Computed values

Cr<sub>4</sub>MnSi<sub>3</sub> (No. 140)
functional: PBE
theoretical gap between filled and empty bands at the mesh's k-points, which can be wider than the band gap (0 if under 0.1 eV): 0.00 eV